{"formula": "Mg(BH4)2", "sg": "P42nm", "xc": "r2SCAN", "total magnetic moment per atom [μB per atom]": 0.00}
{"formula": "TlMn4AsS3", "sg": "Amm2", "xc": "r2SCAN", "total magnetic moment per atom [μB per atom]": 0.00}
{"formula": "thortveitite (Sc2Si2O7)", "sg": "C2/m", "xc": "HSE06", "total magnetic moment per atom [μB per atom]": 0.00}
{"formula": "K2NbH6", "sg": "P-62m", "xc": "r2SCAN", "total magnetic moment per atom [μB per atom]": 0.00}